Simulation summary

Mg₂PoTe (space group No. 187) by r2SCAN+rVV10 => formation energy -0.86 eV per atom
CsTlCdBr₄ (space group No. 40) by DFT-PBE => computed band gap 3.49 eV
(SOCl₂)₂(Cl₂) (space group No. 13) by r2SCAN+D3 => density 2.00 g/cm³
SrPdF₄ (space group No. 140) by hybrid DFT (HSE06) => computed band gap 3.61 eV
angelellite (Fe₄O₃(AsO₄)₂) (space group No. 2) by r2SCAN+U => density 4.74 g/cm³, energy above competing phases 37 meV/atom; vs measured: density 4.95 g/cm³ (angelellite, measured specific gravity, natural mineral with some Sb)
TiVN₂ (space group No. 194) by DFT (r2SCAN) => volume 9.1 Å³ per atom
barium sulfate (space group No. 139) by hybrid DFT (HSE06) => formation energy -2.12 eV per atom; vs measured: BaSO4 (Pnma): formation enthalpy -1465 kJ/mol (298.15 K)
ScSn₂F₇ (space group No. 14) by the learned potential PET-MAD, at its own relaxed structure and not DFT's => volume in a learned potential, at its own relaxed structure 16.57 Å³ per atom, formation energy in a learned potential, at its own relaxed structures -3.090 eV per atom, energy above rivals in a learned potential, at its own relaxed structures 62 meV per atom
ZrIr₅Te₂ (space group No. 139) by DFT-PBE => formation energy -0.27 eV per atom
CsGaSe₃ (space group No. 14) by r2SCAN+rVV10 => density 4.60 g/cm³, cohesive energy 3.32 eV/atom
LiCr2MoO6 (space group P1) by DFT-PBE => magnetic moment 0.00 μB per atom
Cu₂Fe(CN)₄ (space group No. 12) by DFT (r2SCAN) => formation energy 0.32 eV per atom
LuY₂O₄Br (space group No. 63) by DFT-PBEsol => mean linear thermal expansion at 300 K in the full quasi-harmonic approximation by PBEsol 7.7 10⁻⁶/K, share of the positive part of the expansion at 300 K that modes with a negative Grüneisen parameter cancel, by PBEsol 4 %
V₄O₇(OH) (space group No. 6) by DFT (r2SCAN) => largest atomic moment 1.12 μB, magnetisation 0.48 T, lead of parallel spins over the best other order 66 meV per magnetic atom
trigonal strontium digermanide by DFT (r2SCAN) => density 5.08 g/cm³, energy above competing phases -47 meV/atom, states at Fermi level 0.09 per eV per atom
K₄PbO₄ (space group No. 2) by DFT (r2SCAN) => computed band gap 2.24 eV